Simulation summary

Compound & Symmetry & Case & Method & Remark & Result \\
\hline
B1 Cl1 N2 Zr1 & I4̄m2 & - & LDA & - & harmonic average of the effective mass of holes over crystal directions 1.072 mₑ \\
Au6Ag2Ge & Cmmm & (010) surface, 14.1 Å film & r²SCAN & - & electron work function 4.9 eV \\
FeSi2 & P4/mmm & - & WC & - & N(E) within ~0.4 eV of E_F 0.407 states/eV per atom \\
Ba1 Ca2 Mg1 O8 Si2 & P3̄ & - & MACE-MPA-0 (machine-learned potential) & - & formation energy per atom -3.1 eV per atom \\
Y2FeGa6 & - & (111) film, about 15 Å thick (on the ordered crystal's own axes), with Al for the outermost Ga & PBEsol & - & electron work function 4.3 eV \\
Al1 Cu2 Ga2 Ni1 Sc2 Zr1 & Amm2 & - & PET-OMat-S (machine-learned potential) & - & Debye temperature (elastic) 372.9 K \\
In1 N1 Sc1 Zn1 & Cmcm & - & PET-MAD-S 1.6 (machine-learned potential) & - & formation energy per atom -0.7 eV per atom \\
Hf1 Mo1 O4 & Cmmm & Vac_{O} (q = 0) defect (next to 1 Hf and 2 Mo), supercell of 24 atoms & r²SCAN+D3(BJ)-ATM & doubtful: the average over energy may be far from the value at the Fermi level itself, and can even change the other way & N(E) within ~0.4 eV of E_F 0.240 states/eV per atom; spin polarization near the Fermi level 81.05 % \\